compound & case & method & remark & result \\
\hline
CH$_{2}$FCH + F⁺ + 2e⁻ channel in the electron ionization of gas-phase CH$_{2}$FCHF & parent molecule: 1,2-difluoroethyl radical & ωB97M-V//ωB97X-D3(BJ) & not checked against measurements; a ground state's spin is unsure & thermodynamic threshold (T = 0 K) 22.69 eV \\
tetragonal (P42/nmc) HfO2 with Al on 12.5% of the cation sites and compensating vacancies on 3.12% of the O sites & clamped to the polar phase's (111) plane at +2% biaxial strain, in its own lowest orientation, one quasi-random Hf28Al4O62 cell & DFT-LDA & not checked against measurements; the tetragonal cell is distorted, and is tetragonal only on average & mean high-frequency relative permittivity 4.83 \\
a-InGaZnO (In:Ga:Zn = 4:2:3) & O atom (neighbours Zn at 1.88 Å (which has 4 O), Zn at 1.90 Å (4 O), Zn at 1.95 Å (4 O); 2.34 Å from the defect) at interstitial H (charge -1; as H on metal; nearest metals Ga at 1.6 Å, Zn at 2.0 Å, In at 2.7 Å, Zn at 3.0 Å and Zn at 3.3 Å) & r2SCAN meta-GGA & such values missed their lab check; a learned potential made the glass; usually not the lowest form at this charge & nuclear quadrupole coupling constant C_Q of ¹⁷O -3.93 MHz; η (EFG) 0.76 \\
the gas-phase ion-pair formation e⁻ + SiF2(NiPr2) → SiF(NiPr2)⁺ + F⁻ + e⁻ & - & PBE0-D3(BJ)//ωB97X-D3(BJ) & not checked against measurements & thermodynamic threshold (T = 0 K) 9.45 eV \\